| crystal | symmetry | functional | result |
|---|---|---|---|
| Na4LiOsO6 | C2/m | r2SCAN meta-GGA | cell volume per atom 11.3 A^3/atom |
| ScCu2Zn2Ga2 | C2/m | r2SCAN meta-GGA | single-crystal elastic constant C44 26.9 GPa; single-crystal elastic constant C55 39.5 GPa; single-crystal elastic constant C66 66.4 GPa; single-crystal elastic constant C15 -42.1 GPa; single-crystal elastic constant C25 18.8 GPa; single-crystal elastic constant C35 16.1 GPa |
| AlTe | P-3m1 | r2SCAN with spin–orbit coupling | energy separation of the spin-split valence bands 0.00 meV; spin-splitting coefficient αVB 0.00 eV Å; conduction-band spin splitting Δc 0.00 meV; SOC-induced spin-splitting parameter α (conduction band) 0.00 eV Å |
| BaCaZr8(PO4)12 | P-1 | r2SCAN meta-GGA | effective mass of electrons 16.00 m_0 |
| La7NBr12 | R-3 | r2SCAN+rVV10 | net spin moment 0.10 Bohr magnetons per atom |
| Hf4AlSnC2 | P-6m2 | r2SCAN meta-GGA | ΔHf -0.81 eV atom⁻¹ |
| Ca2CuO2Cl2 | I4/mmm | r2SCAN meta-GGA | basal-plane hole effective mass 0.38 m_0 |
| Sc3AsTe3 | P21/m | r2SCAN+rVV10 | single-crystal elastic constant C11 90.5 GPa; single-crystal elastic constant C12 38.8 GPa; single-crystal elastic constant C13 20.6 GPa; single-crystal elastic constant C22 100 GPa; single-crystal elastic constant C23 21.5 GPa; single-crystal elastic constant C33 112 GPa |